Simulation summary

HSE06 hybrid DFT gives an O vacancy (charge +1; the missing O was bonded to 1 Ga and 2 Zn; nearest metals Ga at 1.7 Å, Zn at 2.0 Å, Zn at 2.1 Å, Zn at 3.0 Å and Ga at 3.5 Å) in amorphous 2:1:3 indium-gallium-zinc oxide (remark: not checked against measurements; a learned potential made the glass) a relative energy E_rel (zero at the mean of the two neighboring charge states, positive for a never-stable form) of 0.61 eV.
ωB97M-V/SMD//B3LYP-D4 gives the reaction of H3O⁺(aq) with the Ta2O5 model cluster TaO(OH)2-OTaO(OH)2 that hydrolyzes the Ta–O bond (4 further explicit waters, etchant at 1 mol/L, hydrolysis) (remark: this method missed its lab check; includes the metal's uptake of water; the metal may hold too few waters; forms with a further bridge, which can be much lower, were left out) a relative Gibbs energy of the pre-reactive complex (25 °C, separated reactants as zero) of -88.8 kJ mol⁻¹, a G(TS) − ΣG(isolated reactants) for Ta–O bond cleavage at 25 °C of -17.8 kJ mol⁻¹ and a Gibbs free energy change from the separated reactants to the product complex at 25 °C of -39.3 kJ mol⁻¹.
HSE06 hybrid DFT gives a C substitutional on O in beta-gallium oxide (on the O site with 3 Ga neighbours at a mean 1.87 Å, net spin 0 μB at charge 0 and 1 μB at charge -1) (remark: one vibration describes it poorly; such values missed their lab check) a Huang-Rhys parameter for charge state 0, from the relaxed geometry of charge state -1 of 23, an effective vibrational quantum ħΩ at charge 0 along the generalized coordinate Q between charge states 0 and -1 of 73 meV and an effective vibrational quantum ħΩ at charge -1 along the generalized coordinate Q between charge states 0 and -1 of 35 meV.
r²SCAN with spin–orbit coupling + Boltzmann transport with a constant relaxation time predicts that SrMg2 Laves phase (r2SCAN structure) (remark: the same calculation in r2SCAN missed its lab check on Hall coefficients for a constant mean free path) has an ordinary Hall coefficient R0 at 295 K in a weak field parallel to a (negative for electron-like carriers) of 8.76 ×10⁻¹⁰ m³/C, a normal Hall coefficient at 295 K in a weak magnetic field parallel to c (negative for n-type conduction) of 3.66 ×10⁻¹⁰ m³/C and a low-field ordinary Hall constant at 295 K, averaged over field directions (positive if hole-like) of 7.06 ×10⁻¹⁰ m³/C.
ωB97X-D3(BJ) gives gaseous SnCl4(NCMe) (name: (acetonitrile)tetrachlorotin) a maximum bond angle θ(Cl-Sn-N) of 180 deg.
ωB97M-V//ωB97X-D3(BJ) gives the gas-phase conversion of Ir(acac) into IrH(acac)(NH2) by oxidative addition of NH3 (acac: acetylacetonate) (remark: this method missed its lab check on activation energies) an enthalpy barrier at 298 K with respect to the free reactants on the singlet potential energy surface of -67.7 kJ mol⁻¹.
LAK + Boltzmann transport with a constant mean free path predicts that LuPtIn (space group P-62m) (r2SCAN structure) (remark: the same calculation in r2SCAN missed its lab check; so anisotropic that a polycrystal's value can lie far from the mean) has an ordinary Hall coefficient R0 at 295 K in a weak field parallel to a (negative for electron-like carriers) of 1.52 ×10⁻¹⁰ m³/C, a normal Hall coefficient at 295 K in a weak magnetic field parallel to c (negative for n-type conduction) of 6.05 ×10⁻¹⁰ m³/C and a low-field ordinary Hall constant at 295 K, averaged over field directions (positive if hole-like) of 3.03 ×10⁻¹⁰ m³/C.
PBEsol on r²SCAN geometries gives Ru-for-W substitution in amorphous W2N (mean over sites) (remark: not checked against measurements; a learned potential made the glass) an E_sub with μ_Ru and μ_W set to the bulk elements of -0.07 eV.
ωB97X-D3(BJ) gives gaseous AlEtCl2⁻ (doublet, anion of: dichloro(ethyl)aluminium) a q_Hirshfeld(Al) of 0.10 e, a Hirshfeld fragment charge of C2H5 of -0.36 e, a Hirshfeld charge on each Cl atom of -0.37 e, an integrated spin density on the Al atom (Hirshfeld partitioning) of 0.76, a Hirshfeld spin on the Et ligand of 0.11 and a Hirshfeld atomic spin population of each Cl of 0.07.
r²SCAN+rVV10 predicts that HfO2:Gd,Nb (3.12 and 3.12 cat%, respectively) in the monoclinic P21/c phase (stress-free, one quasi-random Hf30GdNbO64 cell) has an effective coordination number of O of 3.4 and a mean bond length of oxygen atoms of 2.127 Å.
HSE06 hybrid DFT predicts that N_O in amorphous In-Ga-Zn-O (In:Ga:Zn = 3:1:1) (at an O site originally bonded to In at 2.03 Å, In at 2.06 Å, In at 2.09 Å) (remark: a learned potential made the glass; not checked against measurements, and a related check on crystals missed; a single hole may be bound too weakly; one site in one model) has an effective U of the defect of -0.18 eV.
PBEsol + Boltzmann transport with electron-phonon scattering gives L12 ScPt3 (space group Pm-3m) (remark: the same calculation in r2SCAN missed its lab check) an electron-phonon resistivity ρe-ph at T = 295 K of 14.3 μΩ-cm and an EMFP at 295 K (ρλ product / phonon-limited resistivity) of 7.09 nm.